crystal, space group, case, theory, remark, result
AuAg2, "Immm, no. 71", "copper on the gold site, 1 in 9", DFT (r2SCAN), -, energy of substitution 0.54 eV
CaSn2S5, Pmmn, "sheet, 2 layers", HSE06+D3(BJ), -, ionization potential (IP) 7.00 eV
tantalum(V) oxide, "Cmmm, no. 65", "neutral vacant tantalum site, 28-atom cell, Ta-rich", MACE-MPA-0 (machine-learned potential), -, formation enthalpy 13.10 eV
Sc3ZnAl3Si2, "P-62m, no. 189", -, DFT (PBEsol), -, lowest q = 0 optical phonon frequency ν_opt (minus sign if imaginary) 147.3 cm-1
NbPd7, "Fmmm, no. 69", -, MACE-MPA-0 (machine-learned potential), -, V/N 15.6 Å3/atom
Rb4K2AsP, "C2/m, no. 12", -, SG4, -, D(E) averaged from about 0.4 eV below to about 0.4 eV above EF 0.784 states/eV per atom; formation energy referenced to the P63/mmc phases of Rb2KAs and Rb2KP 0.760 meV per atom
CsCl-type LiTl, -, "(110) slab, 12.1 Å film", DFT (r2SCAN), -, vacuum work function 3.56 eV
Ir4As4Te3Se, "R3, no. 146", -, MACE-MPA-0 (machine-learned potential), -, "arithmetic mean of the Voigt and Reuss shear moduli 80.18 GPa; Young's modulus (Voigt–Reuss–Hill average) 201.3 GPa; maximum zone-centre vibrational frequency of the computational cell 239.5 cm-1; formation energy referenced to the P213 phases of IrAsTe and IrAsSe 12.88 meV per atom; Poisson's ratio (Hill) 0.255; speed of sound (longitudinal, polycrystalline) 4.781 km/s"
Ga3Al4N7, R-3m, "Zn substituting for Al (site 2 of 2), 6.25% Zn", r2SCANh, -, theoretical widest band gap in the vicinity of the Fermi level 3.087 eV; net spin magnetization integrated over the cell 1 μ_B; maximum spin magnetic moment on a single atom 0.154 μ_B
HfTi2SiO8, "Cmm2, no. 35", "(100) slab, 9.6 Å film", hybrid DFT (HSE06), -, theoretical band gap 2.81 eV
TiIrGe, P63/mmc, "Ta substituting for Ti, 1 in 12", PET-OMat-S (machine-learned potential), -, energy of substitution 0.89 eV
TaPt3Ni, "C2/c, no. 15", -, DFT (PBEsol), -, enthalpy of formation -0.54 eV atom⁻¹
LaScTl2Se4, "P2/m, no. 10", "neutral vacant selenium site (next to 1 La, 2 Sc and 3 Tl), 32-atom cell, from the pure elements", r2SCAN+rVV10, -, formation enthalpy 3.89 eV
CaHgBr2, "R-3m, no. 166", "(11-20) slab, 14.5 Å film", rev-vdW-DF2, doubtful: the result may owe much to the strain of another method's geometry, ionization potential (IP) 4.82 eV
MgPb3S4, R-3m, "(11-20) surface, 6.1 Å film", DFT-LDA, -, ionization potential (IP) 4.89 eV
Zr6NO, R-3, "S substituting for N, 1 in 4", DFT-LDA, doubtful: it includes the strain energy of another functional's geometry, energy of substitution 1.31 eV
MgZn3S2Te2, "Pm, no. 6", "neutral magnesium antisite on the zinc site (site 1 of 3), 32-atom cell", DFT (r2SCAN), -, "avg. 1NN radial relaxation around the defect (+ outward, − inward) 0.091 Å; displacement d_max of the most displaced host atom 0.148 Å"
RbCaH2F, "P4/mmm, no. 123", "barium on the rubidium site, 1 in 6", DFT (PBEsol), doubtful, net spin magnetization integrated over the cell 0.329 μ_B; maximum spin magnetic moment on a single atom 0.006 μ_B
TaVB4, "P6/mmm, no. 191", "(11-20) slab, 4.6 Å film", DFT (PBEsol), -, vacuum work function 5.34 eV
HfSnSSe3, "Pm, no. 6", "2D sheet, 3 layers", MS-B86bl, -, D(E) averaged from about 0.2 eV below to about 0.2 eV above EF 0.142 states/eV per atom
IrRh, Pmmn, "neutral Ir vacancy, 32-atom cell", DFT (r2SCAN), -, D(E) averaged from about 0.4 eV below to about 0.4 eV above EF 1.092 states/eV per atom
Sb4Te3, "R-3m, no. 166", "manganese on the antimony site (6-fold site), 1 in 28", DFT (r2SCAN), -, unit-cell edge length a 4.293 Å; c 43.50 Å; mean distance between the dopant and its 6 nearest neighbours 2.944 Å; atomic volume change ΔΩ/Ω0 -0.869 %
NaCa3Ta4N8, "R-3m, no. 166", -, DFT (PBEsol), -, D(E) averaged from about 0.4 eV below to about 0.4 eV above EF 0.287 states/eV per atom; formation energy referenced to the R-3m phases of CaTaN2 and NaTaN2 -4.764 meV per atom
Ca2MgCu4, "I4/mcm, no. 140", "(101) slab, 12.0 Å film", DFT (PBEsol), -, surface formation energy 0.95 J/m2